Calculated properties

crystal & symmetry & system & functional & remark & result \\
\hline
strontium zirconium lanthanum oxide (Sr$_{2}$ZrLaO$_{6}$) & Fm$\bar{3}$m & - & LDA & - & DOS within ~0.2 eV of E$_{F}$ 0.582 states/eV per atom \\
VFeC & P3m1 & - & r2SCAN & - & DOS within ~0.2 eV of E$_{F}$ 0.614 states/eV per atom; average v$_{F}$ 3.135 10⁵ m/s; electron spin polarization in an energy window around E$_{F}$ 21.60 %; largest local magnetic moment (spin contribution) 2.095 μ_B \\
TiHfCSi & Pmn2$_{1}$ & - & SCAN & - & DOS within ~0.2 eV of E$_{F}$ 0.425 states/eV per atom \\
CrNi3Tl2Se4 & P-4m2 & -1% uniaxial strain along [001] & PBE & - & DOS within ~0.2 eV of E$_{F}$ 0.914 states/eV per atom; electron spin polarization in an energy window around E$_{F}$ 38.84 %; largest local magnetic moment (spin contribution) 2.808 μ_B \\
tungsten zirconium sulfide (WZrS$_{4}$) & - & 2D form, lattice fixed to that of WMoS$_{4}$ & PBEsol & - & DOS within ~0.2 eV of E$_{F}$ 0.459 states/eV per atom \\
Ga$_{5}$PSb$_{4}$ & P4/mmm & at a pressure of 6 GPa & r2SCAN & doubtful & DOS within ~0.2 eV of E$_{F}$ 0.390 states/eV per atom \\
face-centered cubic Cu & - & (110) biaxial strain, ε = -3% & PBE & - & DOS within ~0.2 eV of E$_{F}$ 0.298 states/eV per atom; average v$_{F}$ 10.99 10⁵ m/s; average in-plane normal stress (+ tensile, − compressive) -6.724 GPa \\
rhenium cobalt silicide (Re$_{2}$CoSi) & F$\bar{4}$3m & lattice fixed to that of Mn$_{2}$CoSi & PBE & - & DOS within ~0.2 eV of E$_{F}$ 0.775 states/eV per atom; average v$_{F}$ 2.763 10⁵ m/s; electron spin polarization in an energy window around E$_{F}$ -18.18 %; elastic stiffness constant C$_{11}$ 509.6 GPa; elastic stiffness constant C$_{12}$ 604.4 GPa; elastic stiffness constant C$_{44}$ 163.5 GPa \\
CaF2-type CoSi$_{2}$ & - & (001) biaxial strain, ε = -3% & PBE & - & DOS within ~0.2 eV of E$_{F}$ 0.351 states/eV per atom; average v$_{F}$ 7.140 10⁵ m/s; energy relative to the unstrained structure 14.78 meV per atom; average in-plane normal stress (+ tensile, − compressive) -6.013 GPa \\
intermetallic IrNi$_{2}$Cu$_{2}$ & R$\bar{3}$m & - & PBEsol & - & DOS within ~0.2 eV of E$_{F}$ 1.038 states/eV per atom \\
titanium tantalum vanadium silicide (TiTaVSi$_{6}$) & P2 & (001) biaxial strain, ε = -2% & PBEsol & - & DOS within ~0.2 eV of E$_{F}$ 0.273 states/eV per atom; energy relative to the unstrained structure 16.47 meV per atom; average in-plane normal stress (+ tensile, − compressive) -9.970 GPa \\
VTa$_{3}$C$_{2}$N$_{2}$ & P3m1 & - & PBE & - & DOS within ~0.2 eV of E$_{F}$ 0.584 states/eV per atom \\